Simulation summary

We ran r²SCAN on DyNi12B6 [R-3m, rhombohedral] and found that its orbital-resolved DOS at EF for Dy 5d (eV⁻¹ per Dy atom) is 0.39, its orbital-resolved DOS at EF for Ni 3d (eV⁻¹ per Ni atom) is 0.50 and its orbital-resolved DOS at EF for B 2p (eV⁻¹ per B atom) is 0.27. When β-CaCu [Pnma, orthorhombic] is calculated with r²SCAN, the orbital-resolved DOS at EF for Ca 3d (eV⁻¹ per Ca atom) is 0.43 and the orbital-resolved DOS at EF for Cu 3d (eV⁻¹ per Cu atom) is 0.054. We ran r²SCAN on HgZnF6 [P-1] and found that its orbital-resolved DOS at EF for Hg 5d (eV⁻¹ per Hg atom) is 0.33, its orbital-resolved DOS at EF for Zn 3d (eV⁻¹ per Zn atom) is 0.11 and its orbital-resolved DOS at EF for F 2p (eV⁻¹ per F atom) is 0.15. When Ir2Cu [P-3m1, trigonal] is calculated with r²SCAN, the orbital-resolved DOS at EF for Ir 5d (eV⁻¹ per Ir atom) is 0.83 and the orbital-resolved DOS at EF for Cu 3d (eV⁻¹ per Cu atom) is 0.22. When CoSn [C2/m, monoclinic] is calculated with r²SCAN, the orbital-resolved DOS at EF for Co 3d (eV⁻¹ per Co atom) is 0.63, the orbital-resolved DOS at EF for Sn 5s (eV⁻¹ per Sn atom) is 0.024 and the orbital-resolved DOS at EF for Sn 5p (eV⁻¹ per Sn atom) is 0.18. We ran r²SCAN on Ba8RhAg2Au [P2/m, monoclinic] and found that its orbital-resolved DOS at EF for Ba 5d (eV⁻¹ per Ba atom) is 0.66, its orbital-resolved DOS at EF for Rh 4d (eV⁻¹ per Rh atom) is 0.11, its orbital-resolved DOS at EF for Ag 4d (eV⁻¹ per Ag atom) is 0.015 and its orbital-resolved DOS at EF for Au 5d (eV⁻¹ per Au atom) is 0.017. When Li4Ba3Sn8 [C2/m, monoclinic] is calculated with r²SCAN, the orbital-resolved DOS at EF for Ba 5d (eV⁻¹ per Ba atom) is 0.16, the orbital-resolved DOS at EF for Sn 5s (eV⁻¹ per Sn atom) is 0.021 and the orbital-resolved DOS at EF for Sn 5p (eV⁻¹ per Sn atom) is 0.16. We ran r²SCAN on V2CrCo [P4/mmm, tetragonal] and found that its orbital-resolved DOS at EF for V 3d (eV⁻¹ per V atom) is 0.86, its orbital-resolved DOS at EF for Cr 3d (eV⁻¹ per Cr atom) is 0.53 and its orbital-resolved DOS at EF for Co 3d (eV⁻¹ per Co atom) is 0.41.